Calculated properties

## Zr4Al3 (space group P6/mmm), Zr vacancy
RPBE results
remark: the same calculation in r2SCAN missed its lab check on diffusion in compounds
migration barrier along c: 0.26 eV
activation energy for diffusion along c (formation + migration), stoichiometric crystal at 300 °C: 2.29 eV

## clean W(110), reaction AlMe2(OiPr) → AlC4H10O* + CH3* (AlMe2(OiPr) = isopropoxodimethylaluminium) at a full inhibitor layer of butanethiol (bound by BuSH → C4H9* + S* + ½ H2; 2.7 per nm²), cell footprint 1.48 nm²
rev-vdW-DF2//r2SCAN+rVV10 results
remark: not checked against measurements; the inhibitors move aside, over an unknown barrier
reaction energy before product desorption, relative to the separated reactants: -1.36 eV

## interstitial Al atom in low-density a-SiO₂, in the 0 charge state, mean over the most stable site of each cell
PBEsol on r2SCAN geometries results
remark: not checked against measurements; the glass is a bond-switching model
solution energy referenced to bulk Al: 2.12 eV
insertion energy relative to an isolated Al atom: -1.69 eV

## sapphire (Al₂O₃), H–H defect pair (Hᵢ–Hᵢ), charge 0, Ci symmetry, local vibrational mode: the highest of 5, mainly a stretch of H-H
RPBE at r2SCAN's lattice results
harmonic frequency: 4627 cm⁻¹

## Re (space group P6₃/mmc, #194), H diffusing interstitially
r2SCAN+rVV10 on rescaled r2SCAN geometries results
remark: the same calculation in r2SCAN missed its lab check on activation energies
3D migration energy barrier Em without zero-point correction: 0.74 eV
Em for 3D diffusion (incl. r2SCAN ZPE): 0.81 eV

## gas-phase dissociation GaH3(SMe2) → GaH2(SMe2) + H
ωB97M-V//ωB97X-D3(BJ) results
remark: not checked against measurements
D_0: 3.49 eV

## gaseous WF, name: tungsten monofluoride
binary-encounter-Bethe (BEB) theory on Hartree-Fock orbitals with an ωB97M-V threshold results
remark: not checked against measurements; its ionization threshold is unsure; Hartree-Fock's electronic state may differ from DFT's
⟨σ_ion v⟩ for Maxwellian electrons at kT_e = 2 eV: 4.9e-16 m³/s
⟨σ_ion v⟩ for Maxwellian electrons at kT_e = 3 eV: 2.9e-15 m³/s
⟨σ_ion v⟩ for Maxwellian electrons at kT_e = 5 eV: 1.4e-14 m³/s
⟨σ_ion v⟩ for Maxwellian electrons at kT_e = 10 eV: 5.7e-14 m³/s

## bare a-InGaZnO₄ surface, Zr atom (bonded to 4 N, and to 2 O of the surface) of intact adsorbed Zr(NMe2)4, adsorbed at a surface density of 0.86 × 10¹⁴ per cm²
HSE06 ΔSCF on r2SCAN+rVV10 geometries results
remark: not checked against measurements; one small patch, and a learned potential made the glass; partly dissociated, with a bond stretched by over 18%; less sure for a transition metal in a compound
core-level Zr 3d5/2 binding-energy shift (relative to Zr bonded to 4 N in gaseous Zr(NMe2)4): 2.28 eV

## bare Si(100), with buckled dimers (p(2×2)), S atom (in F3S; bonded to 3 F, and to Si of the surface) of reacted SF6 (split into F3S (on Si) and 3 × F (on Si)), coverage 0.85 per nm²
r2SCAN+rVV10 results
remark: other products may be lower
d_min(S–F): 1.61 Å
maximum bond distance r_max(S–F): 1.75 Å
interatomic distance of the S-Si bond (adsorbate to substrate): 2.26 Å
height above the topmost non-hydrogen atom of the adsorbate-free surface: 1.5 Å

## gaseous bis(1-dimethylamino-2-methyl-2-propoxo)germanium (Ge(dmamp)2), C atom (bonded to 3 H and C; the higher in binding energy of 2 such; one of 2 alike), isolated, in vacuum
r2SCAN on r2SCAN+rVV10 geometries results
ground-state QTAIM charge of C: 0.03 e
q_Bader(C) with the core hole (hole charge included): -1.11 e

## clean Mo(110), reaction C2H5S* → C2H5* + S* at a full inhibitor layer of diethyl sulfide (bound by Et2S → C2H5S* + C2H5*; 2.6 per nm²), cell footprint 1.54 nm²
transition-state theory on optB88-vdW//r2SCAN+rVV10 results
remark: r2SCAN+rVV10 missed its lab check on layers' densities and losses; other bonds change too; the loss may only thin the layer; the product can fall back, so it assumes a further step that takes 1 s; the products may lie far above their lowest places; the reference surface relaxed to a lower form
log10(net TOF / s⁻¹) at 150 °C, without competing reactions: 6.3
log10(net TOF / s⁻¹) at 250 °C, without competing reactions: 5.1
log10(net TOF / s⁻¹) at 350 °C, without competing reactions: 4.3
log10(net TOF / s⁻¹) at 450 °C, without competing reactions: 3.7

## aqueous Ga-N scission with H₃PO₄ as the etching species (GaCl₂(H₂O)-NH₂ cluster for GaN), 3 additional explicit water molecules, 1 M etchant, pathway in which the metal first binds the incoming group
r2SCAN-D4/SMD//B3LYP-D4 results
remark: this method missed its lab check; in ωB97M-V/SMD it lies below a neighboring minimum, so is no barrier from that side; includes the metal's uptake of water; the metal may hold too few waters
G(TS1) − G(separated reactants) for Ga–O formation at 25 °C: 14.4 kJ/mol

## 5-layer stack of BN in Ab Ca Bc Ca Ac stacking, stacking notation starts at the bottom, capitals mark anions
rev-vdW-DF2 results
remark: not checked against measurements
valence band edge referenced to the upper vacuum level: -5.950 eV
vacuum-aligned CBM (top-side vacuum reference): -1.764 eV

## otherwise uncovered silicon (001) surface with 2×1 periodicity, reaction H* + H* → H2(g) (recombinative desorption) at the two atoms of one dimer (Ge-H and Ge-H), cell cross-section 2.36 nm² parallel to the surface
rev-vdW-DF2//r2SCAN+rVV10 results
remark: not checked against measurements; other bonds change too; the surface rearranged as it relaxed
ΔE to the non-interacting products (reaction energy): 0.97 eV
energy of reaction to the adsorbed products (desorption not included): 0.89 eV
desorption energy of the gaseous product: 0.08 eV

## pre-reaction complex of the gas-phase reaction MoOF₄ + Si(OH)(OSiH₃)₃ → MoO(OH)F₃ + SiF(OSiH₃)₃, singlet; second reactant: a molecular model of a lone silanol; surface modeled: silica
PBE0-D3(BJ)//ωB97X-D3(BJ) results
remark: not checked against measurements
relative enthalpy at 298 K (vs. separated reactants): -69.5 kJ/mol

## L12 Zn₃Nb (space group Pm-3m, #221)
r²SCAN results
remark: not checked against measurements
contribution of open sheets to the total Fermi surface area: 67 %
contribution of closed hole sheets to the total Fermi surface area: 20 %
closed electron pockets, proportion of FS area: 14 %

## 3C-SiC (space group F-43m), Ni on Si's site, charge +2, no free-carrier scattering, 1e20 defects/cm³
r2SCAN + T-matrix and Boltzmann transport results
remark: this method missed its lab check on dopants that give free carriers; the defect's scattering is probably a little low; may not be converged in the phonon mesh
phonon thermal conductivity at 300 K with defect-induced force-constant changes but no mass difference: 322 W m-1 K-1

## CCHCHCHCHC(ads) on Mo₃Si(110) with Si termination
optB88-vdW//rev-vdW-DF2 results
remark: the same calculation in rev-vdW-DF2 missed its lab check
energy of formation from CH₄(g) and H₂(g): 7.06 eV

## an isolated pair of neutral N and Hg atoms, lowest electronic state found, relative to the separate atoms
scalar-relativistic PBE0 results
remark: not checked against measurements
pair interaction energy at an interatomic distance of 0.2 Å: 8790.9 eV
pair interaction energy at an interatomic distance of 0.25 Å: 5449.7 eV
pair interaction energy at an interatomic distance of 0.3 Å: 3551.8 eV
pair interaction energy at an interatomic distance of 0.35 Å: 2389.2 eV
pair interaction energy at an interatomic distance of 0.4 Å: 1666.9 eV
pair interaction energy at an interatomic distance of 0.45 Å: 1200.2 eV

## gas-phase reaction PtCl2(cod) → PtCl(cod) + Cl, cod: 1,5-cyclooctadiene
ωB97M-V//PBE0-D3(BJ) results
remark: not checked against measurements
DH_298 (bond dissociation enthalpy): 352.5 kJ/mol
reaction Gibbs free energy at 298 K and 1 bar: 306 kJ/mol
reaction Gibbs free energy at 500 K and 1 bar: 275 kJ/mol
reaction Gibbs free energy at 700 K and 1 bar: 243 kJ/mol

## α-cristobalite SiO2(101) with 4.9 single silanols per nm², etch step (*O)3HfF + HF(g) → (*O)2HfF2···*OH (HF adding across the Hf-O back bond; Hf in place of the reacting Si atom), 1.63 nm² cell
HSE06-D3(BJ)//r2SCAN+rVV10 with a ωB97M-V cluster correction results
remark: r2SCAN+rVV10 missed its lab check on barriers; a lower path may exist
Ea (from the adsorbed state): 0.46 eV
ΔE‡ measured from the separated reactants: -0.40 eV
back-reaction barrier: 0.47 eV

## dissociative ionization of gaseous Pt(OH)₂ to Pt(OH)⁺ + OH + 2e⁻ by electron impact
r2SCAN-D4//ωB97X-D3(BJ) results
remark: not checked against measurements; a ground state's spin is unsure
Eth (thermochemical, 0 K): 13.00 eV

## TiSi (space group Pnma), free-standing 0.45 nm diameter [010] nanowire, 4 atoms per repeat, as Ti2Si2
r²SCAN results
remark: magnetic here, unlike the bulk, perhaps spuriously
mean relative bond-length change Δd/d0 on relaxing the ideal bulk-truncated structure: 0.1 %
maximum internuclear distance across the wire: 2.6 Å

## amorphous SiOCN with 11 at.% H (Si₄₀O₄₀N₁₈C₁₀H₁₄ model), reaction Si-O + H2 → Si-H + H-O of one molecule with one Si-O bond, at one 1.66 Å bond picked for a low product, with the attacked Si bonded to 2 O, 1 N and 1 C, and the leaving O to 2 Si at an angle of 172° to the bond, in the product
r2SCAN+rVV10 results
remark: the glass is a bond-switching model
Bader atomic charge Q of the attacked silicon centre: 2.97 e
AIM charge on the departing oxygen atom: -1.50 e
partial charge (Bader) on the attacking H of the molecule: -0.64 e
q_Bader(transferred H): 0.66 e